Simulation summary

PBEsol+SOC run on Ce₂PdIn₈ (P4/mmm, No. 123), uniaxial strain ε = +3% along [100] finished: magnetization M = 0.11 μB per atom
PBEsol+SOC run on Fe (iron) (Fm3̄m, No. 225), uniaxially strained by +1.5% along [111], zero transverse strain (remark: doubtful) finished: maximum atom-resolved spin moment = 0.450 Bohr magnetons; vs observed: unstrained Fe (γ (fcc), Fm-3m): ordered moment 0.7 μB (for Fe, approximate, metastable γ-Fe at low temperature)
r2SCAN meta-GGA run on CaLaPd₂As₂ (P3̄m1, No. 164) finished: average volume per atom = 21.9 Å³/atom
DFT-LDA run on Co₂Ir₃Al₄ (Pmmm, No. 47), magnetic configuration: parallel finished: maximum atom-resolved spin moment = 1.537 Bohr magnetons
GGA-PBEsol run on Ba₃N₂ (barium nitride) (C2/m, No. 12) finished: average volume per atom = 28.0 Å³/atom
HSE06 hybrid DFT run on GeS2 (I-42d), +3% uniaxial strain along [001] finished: mean transverse normal strain = -1.575 %
MACE-MPA-0 (machine-learned potential) run on Ba₂Mg₂As₂O (I4/mmm, No. 139) finished: lowest ω_opt(Γ) (< 0 if imaginary) = 62.19 cm⁻¹
HSE06+D3(BJ) run on RbVOI₄ (C2/m, No. 12) finished: magnetization M = 0.17 μB per atom
PET-OMat-S (machine-learned potential) run on NiPdSn₂ (P2₁/m, No. 11) finished: lowest ω_opt(Γ) (< 0 if imaginary) = 55.06 cm⁻¹
GGA-PBEsol run on Ga₃In₃P₂Sb₄ (Cm, No. 8), biaxially strained by -3% in the (001) plane finished: theoretical band gap = 0.00 eV
MS-B86bl run on K₂Cd₂STeSe (Cm, No. 8) finished: effective mass of electrons = 0.25 m₀
PBE+U run on Co₂PbF₁₀ (C2, No. 5) finished: formation energy = -2.16 eV atom⁻¹
GGA-PBEsol run on Zn3ScInSe6 (R3) finished: directional harmonic mean hole mass ⟨1/mh*⟩⁻¹ = 0.461 m₀
DD-r2SCANH run on C7H8S (P21), at 4 GPa finished: theoretical band gap = 5.76 eV
PET-MAD-S 1.6 (machine-learned potential) run on Ba2SH2 (I4/mmm) finished: average volume per atom = 22.8 Å³/atom
PBEsol+DMFT run on CuPbF₆ (P3, No. 143) finished: long-time d-shell moment in the paramagnet (maximum over sites) = 0.934 Bohr magnetons, largest unscreened (instantaneous) d-shell local moment = 0.986 Bohr magnetons